First-principles data

| Compound | Space group | System | Theory | Density of states within about 0.4 eV of the Fermi level [states/eV per atom] |
|---|---|---|---|---|
| GeSb3Zr5 | P63/mcm | point defect Al(Ge), 1 in 4 | r²SCAN | 0.436 |